First-principles data

Q: What does r2SCAN+rVV10 give for bilayer Ti2PS2 (remark: this method failed a lab check: work of separation)?
A: The separation energy per unit area is 0.371 J/m².

Q: What does r2SCAN+rVV10 give for Fm-3m Pt(110) on a Fdd2 TiP2S6(100) substrate (remark: this method failed a lab check: work of separation)?
A: The work of separation per unit area is 1.80 J/m².